First-principles data

formula  space group  case  theory  remark  result
wurtzite GaN  -  pair made of Ga-site B and Ga-site Ca, charge -1, Cs symmetry, local vibrational mode: the highest of 8 found about its light atoms, mainly a stretch of N-B  r²SCAN  the structure may be metastable in r2SCAN  change in harmonic wavenumber when the defect's boron-11 atom is replaced by boron-10 33.1 cm^-1; harmonic ¹⁴N → ¹⁵N isotope shift for an N atom 1.46 Å from the defect B atom -12.4 cm^-1
zinc-blende GaP  F-43m  Si on Ga's site next to interstitial H, charge 0, C3v symmetry, local vibrational mode: the highest of 4, mainly a stretch of Si-H  r²SCAN  -  change in harmonic wavenumber upon deuteration at the defect's H site -518.0 cm^-1; ν(H)/ν(D) (harmonic, H → D at the defect) 1.396; change in harmonic wavenumber when the defect's silicon-28 atom is replaced by silicon-30 -1.5 cm^-1